Computed values

- Ru₇CuAl₆ in P4/mmm: DFT-r2SCAN formation energy from the elements -0.5 eV/atom
- RuCo2Ni2 in C2/m, (001) surface, 10.6 Å film: HSE12s (remark: doubtful: the cells may be in different spin or electronic states, so their differences needn't come from the stated change) DOS within ~0.2 eV of EF 0.329 states/eV per atom, spin polarization around the Fermi energy -15.34 %, largest atomic spin magnetic moment 2.534 μ_B
- BaFeRhP2 in I-4m2, neutral Ba vacancy, 25-atom cell, from the pure elements: mBEEF (remark: doubtful: it includes the strain energy of another functional's geometry) formation energy E_f 2.3 eV
- KAs₂ in C2/m: MACE-MPA-0 (machine-learned potential) (remark: without LO-TO splitting) highest optical phonon frequency at Γ 233 cm^-1
- La₄RuSn in C2/c, Ca_La defect (next to 8 La, 2 Ru and 2 Sn), substitution level 1/16: DFT-HSE06 (remark: doubtful: the cells may differ in a second way, such as a distortion that only some of them made, so their differences needn't come from the stated change) DOS within ~0.4 eV of EF 0.708 states/eV per atom
- β-aluminum titanate in Cmcm, B_Al defect, substitution level 1/12: GW (G0W0 from r2SCAN) theoretical max. energy gap near EF 5.533 eV, theoretical E_LUMO − E_HOMO 5.533 eV
- Sn₂CN₂O in Pccn, Cl_O defect, substitution level 1/8: DFT-r2SCAN net spin magnetization integrated over the cell 1 μ_B, largest atomic spin magnetic moment 0.071 μ_B
- Zr₃Ta₂AlC₂ in P3m1, (112̄0) surface plane, 7.9-Å-thick slab: DFT-r2SCAN γ_surf 2.3 J/m2